MoRu4Al3 in P4/mmm was studied in SCAN, where its E_f equals -0.75 eV atom⁻¹.